Computed values

crystal, symmetry, system, functional, remark, result, lab value
orthorhombic ErCd4, #74, (1 0 0) surface plane, r2SCAN meta-GGA, -, specific surface energy 0.83 J m⁻², -
rhombohedral AlSe, #160, -, r2SCAN+D4, -, total magnetic moment per atom 0.00 μB/atom, -
Y3Cu2Ga9, Immm, -, r2SCAN meta-GGA, -, ratio of the second-largest to the largest principal plasma energy 0.99; solar absorption efficiency of a flat surface 38 %; light transmittance τv of a layer of thickness 10 nm under daylight illumination 16 %; plasmonic quality factor −ε1/ε2 at 633 nm 0.00; reflectance at 633 nm 60 %; reflectance contrast between polarisations at 633 nm 6 points, -
orthorhombic Bi3GaO6, #36, -, HSE06 hybrid DFT, -, V/N 15.8 Å³ per atom, -
PaPd12In3, P4/mmm, -, r2SCAN meta-GGA, -, crystallographic density Dx 11.72 g cm⁻³; E_hull (compound itself excluded from the hull) 8 meV/atom; cohesive energy of the solid 4.52 eV per atom; N(EF) 0.37 per eV per atom, -
tetragonal MnSn4, #139, -, r2SCAN+rVV10, -, crystallographic density Dx 7.03 g cm⁻³; E_hull (compound itself excluded from the hull) 42 meV/atom; cohesive energy of the solid 3.45 eV per atom; N(EF) 0.38 per eV per atom, -
Zr2Ge, I4/mcm, -, DFT (PBEsol), -, formation energy per atom -0.81 eV per atom, -
orthorhombic BaRhSn, #62, (1 0 2) surface plane, r2SCAN meta-GGA, -, specific surface energy 0.60 J m⁻², -
Ga2GeTe, I-42d, -, r2SCAN+rVV10, -, total magnetic moment per atom 0.00 μB/atom, -
tetragonal CaCu2O4, #88, -, r2SCAN meta-GGA, -, orientationally averaged coefficient of linear thermal expansion αL at 300 K from fully quasiharmonic r²SCAN calculations 9.1 ×10⁻⁶ K⁻¹; r²SCAN fraction of the positive part of CTE(300 K) compensated by modes with γi < 0 1 %; lowest principal thermal expansivity at 300 K from r²SCAN 3.7 ×10⁻⁶ K⁻¹; highest linear thermal expansivity over all directions at 300 K from r2SCAN 11.4 ×10⁻⁶ K⁻¹, -
orthorhombic V3B4, #71, -, r2SCAN meta-GGA, -, crystallographic density Dx 5.51 g cm⁻³; E_hull (compound itself excluded from the hull) 6 meV/atom; cohesive energy of the solid 6.42 eV per atom; N(EF) 0.38 per eV per atom, density = 5.5 g/cm³ (given as specific gravity)
tetragonal SrCuF4, #140, -, HSE06 hybrid DFT, -, calculated band-gap energy 5.56 eV, -
cubic HfO2, Fm-3m, -, r2SCAN meta-GGA, -, "optical dielectric constant 4.91; min ω_opt(Γ) 238 cm-1; highest Γ-point phonon frequency including LO–TO splitting 634 cm-1; average frequency of the IR-active modes 238 cm-1; minimum principal static dielectric constant εs,min 34.8", HfO2 (phase not stated): electronic permittivity = 4 (refractive index squared)
spinel MgSc2S4, -, temperature: 300, r2SCAN+rVV10, -, "κph ∥ c (300 K, BTE, r2SCAN) 10.44 W/(m·K)", -
orthorhombic CaRhIn, #62, -, r2SCAN meta-GGA, -, rigidity modulus 25 GPa; Young's modulus of elasticity 68 GPa, -
Ag2Al2SeS3, C2, -, r2SCAN meta-GGA, -, total magnetic moment per atom 0.00 μB/atom, -
beta1-Cu3Al, #225, -, r2SCAN meta-GGA, -, formation energy per atom -0.18 eV per atom, Cu3Al (phase not stated): formation enthalpy = -16.8 kcal/mol (298 K)
type-I clathrate Ba4Au3Si20, -, -, r2SCAN meta-GGA, -, formation energy per atom -0.33 eV per atom, -
monoclinic Rb(O2)3, #15, -, r2SCAN meta-GGA, -, K0 17 GPa, -
UMn, Fd-3m, -, r2SCAN meta-GGA, -, r²SCAN fraction of the positive part of CTE(300 K) compensated by modes with γi < 0 0.00 %; orientationally averaged coefficient of linear thermal expansion αL at 300 K from fully quasiharmonic r²SCAN calculations 15.9 ×10⁻⁶ K⁻¹, -
monoclinic Cs3Nd(PO4)2, #11, -, r2SCAN meta-GGA, -, formation energy per atom -2.76 eV per atom, -
ZrGe2O6, P-31m, -, Boltzmann equation in r2SCAN, -, "off-diagonal share of the lattice thermal conductivity at 300 K from r2SCAN Boltzmann transport 2.55 %; lattice thermal conductivity anisotropy ratio κ_max/κ_min at 300 K (BTE, r2SCAN) 1.11; lattice thermal conductivity along the least conductive direction at 300 K (r2SCAN) 15.95 W/(m·K); average phonon broadening relative to mode frequency at 300 K from the BTE with the r2SCAN functional 1.20 %; direction-averaged lattice contribution to the thermal conductivity at 300 K from Boltzmann transport theory at the r2SCAN level 17.16 W/(m·K)", -
monoclinic LiTi2S4, #12, -, r2SCAN meta-GGA, -, K0 50 GPa, -
ZnTe6O13, R-3, -, r2SCAN meta-GGA, -, formation energy per atom -1.12 eV per atom, -
tetragonal Sc2MoO6, #136, -, Boltzmann equation in r2SCAN, -, "off-diagonal share of the lattice thermal conductivity at 300 K from r2SCAN Boltzmann transport 11.56 %; lattice thermal conductivity anisotropy ratio κ_max/κ_min at 300 K (BTE, r2SCAN) 1.04; κ_lat along the lowest-conductivity axis (T = 300 K, BTE, r²SCAN) 6.97 W/(m·K); mean relative phonon linewidth at 300 K (r2SCAN) 3.9 %; orientationally averaged κ_lat at 300 K from r2SCAN 7.05 W/(m·K)", -
orthorhombic In4SbP3, #38, -, Boltzmann equation in r2SCAN+rVV10, without scattering by electrons, "lattice thermal conductivity anisotropy ratio κ_max/κ_min at 300 K (BTE, r2SCAN) 1.25; κ_lat along the lowest-conductivity axis (T = 300 K, BTE, r²SCAN) 13.92 W/(m·K); direction-averaged lattice thermal conductivity κL at 300 K from dispersion-corrected r2SCAN 15.27 W/(m·K)", -
NbTe3, P21/m, -, optB86b-vdW, -, formation energy per atom -0.32 eV per atom, -
monoclinic NaV3O7, #5, -, "HSE06, on the structure from r2SCAN+U, of the electrons alone, at long wavelengths", -, refractive index 2.096; birefringence magnitude 0.070, -
tetragonal CuGaSiSe4, #82, -, "strained cells' levels (r2SCAN, without spin-orbit coupling)", -, deformation potential constant E1 for electrons 5.6 eV, -
Ti3B3N, Cmcm, -, r2SCAN meta-GGA, -, electrical resistivity due to phonon scattering at 300 K along the least resistive direction 31.83 μΩ·cm, -
ZnGaAlS4, I-4, -, HSE06 hybrid DFT, -, V/N 21.2 Å³ per atom, -
orthorhombic Ga8SiO14, #26, -, "r2SCAN with independent particles and HSE06's gap, at long wavelengths", -, Δn(ω→0) in the IPA 0.025; n(0) (IPA) 1.73, -